First-principles data

Crystal  Symmetry  System  Method  Remark  Result
zinc-blende GaAs  F-43m  Ga on As's site next to S on As's site, charge +1, spin 1, about Cs symmetry, nucleus: As with 4 Ga at 2.45 to 2.49 Å, 3.94 Å from the atom with the most spin, mean of 2 alike  PBEsol on HSE06 geometries  the ground state is unsure; the isotropic part lacks core polarization; in a test radical the isotropic part was over 25% off the all-electron value  isotropic part of the ⁷⁵As hyperfine interaction 18.2 MHz; ⁷⁵As anisotropic HFCC (A∥ − A_iso)/2 11.1 MHz
bilayer of boron phosphide on WSSe (S-W-Se from the bottom) in AbA Cb stacking  -  bottom-up stacking notation, uppercase anions, strained into a commensurate 1×1 cell  optB86b-vdW  not checked against measurements; sensitive to the choice of valence shells  energy vs. the AbA Ba stacking -23.63 meV per unit cell; vertical distance between the nearest atomic planes of adjacent layers 3.389 Å
indium(III) arsenide (InAs)  F-43m, cubic  under [100] uniaxial compressive stress  DFT (r2SCAN)  -  length of the most stretched In–As bond at 22% compressive strain 2.642 Å; length of the most stretched In–As bond at 24% compressive strain 2.646 Å; length of the most stretched In–As bond at 26% compressive strain 2.651 Å; length of the most stretched In–As bond at 28% compressive strain 2.655 Å; length of the most stretched In–As bond at 30% compressive strain 2.661 Å
gallium(III) nitride (GaN)  -  V_Ga-Mn_Ga associate, q = +1, S = 2, approximate C1 symmetry  DD-PBE0 on HSE06 geometries  a state with opposed spins is lower; the ground state is unsure  total gallium spin population 0.07 electrons; total manganese spin population 2.04 electrons; total nitrogen spin population 1.89 electrons
the third transition state in the aqueous cleavage of the In-As bond of In(OH)2(H2O)-AsH2 (a cluster model of InAs) by HF  -  1 further explicit water, etchant at 1 mol/L, a path on which the metal first binds the new group; at this point: In-As breaks  B3LYP-D4/C-PCM  -  interatomic distance r(In-As) for the bond to the departing group 3.602 Å; imaginary frequency magnitude 49 1/cm
a bilayer of GaSe-type GaInTe2 (Te-In-Ga-Te from the bottom) on GaSe-type GaInTe2 (Te-Ga-In-Te from the bottom) sliding from AbbA BaaB to AbbA CbbC stacking  -  sites lettered from the bottom, anions in capitals  rev-vdW-DF2  not checked against measurements  lattice parameter fixed to that of the isolated monolayer 4.205 Å
BAs (F-43m) at 3.12% Zn occupancy of the B site (1.1×10²¹ Zn atoms per cm³)  -  periodic neutral impurities, r2SCAN lattice of the undoped host, spin-orbit coupling neglected  LAK on r2SCAN geometries  the same calculation in HSE06 missed its lab check  calculated hole-induced band gap change in the pristine host (jellium model, equal carrier density) 0.018 eV; conductivity effective mass of the undoped host with an equal hole concentration in jellium 0.358 m0; unscreened intraband plasma energy ħω_p of the undoped host cell charged with an equal number of holes in jellium 2.10 eV
AlN(10-10), with one OH on each top Al and one H on each top N  -  band of the bend of OH bonded to Al (mixed with the Al-O stretch of OH bonded to Al; one mode per cell) at the reacting site after the step O-H* + Hf(NMe2)4 → O-Hf(NMe2)3* + HNMe2, 0.9 nm² cell  DFT (PBEsol)  not checked against measurements; the product may have lower forms  IR intensity per cell with the field normal to the surface 16 km/mol
HZO (HfZrO4)  Pc, monoclinic  W_Hf center, polar orthorhombic phase, Hf and Zr in alternate (001) planes, charge 0, spin 1, about C1 symmetry, nucleus: Hf with 7 O at 2.05 to 2.25 Å, 3.53 Å from the atom with the most spin  PBEsol on HSE06 geometries  -  Voronoi spin population of the atom 0.005 electrons
amorphous ternary oxide containing gallium and zinc in a mole ratio of 1 to 2  -  Zn atom (bonded to 5 O at 1.94 to 2.40 Å), quenched sample no. 3, free of defects  LAK on r2SCAN geometries  such values missed their lab check; a learned potential made the glass  ⁶⁷Zn C_Q -22.6 MHz
tetragonal P42/nmc Hf0.5Zr0.5O2 with Ga and P substituting 6.25% and 6.25% of the cations, respectively  -  zero external stress, random alloy modelled by one Hf14Zr14Ga2P2O64 SQS  hybrid DFT (HSE06)  the same calculation in r2SCAN+rVV10 missed its lab check; the tetragonal cell is distorted, and is tetragonal only on average  mean strain-clamped static permittivity, electronic plus ionic 28.1; smallest principal static relative permittivity, strain-clamped 20.2; intermediate principal value of the clamped static dielectric tensor 29.8; ε_max^S (static, largest principal value) 34.4
amorphous In-Ga-Zn oxide (In:Ga:Zn = 4:1:1)  -  O atom (bonded to 3 In and 1 Zn; 3.65 Å from the defect) at an O vacancy with one H 4.1 Å away (charge -1; as H on metal; the missing O was bonded to 3 In and 1 Ga; the metals nearest to the vacant site are In at 1.6 Å, In at 1.7 Å, In at 2.5 Å, In at 3.3 Å and In at 3.4 Å)  LAK on r2SCAN geometries  such values missed their lab check; a learned potential made the glass; it may ionize in a larger cell; metals trap two of the electrons, and in HSE06 such forms are almost never as stable as charge +1  C_Q (e²qQ/h) of ¹⁷O 2.33 MHz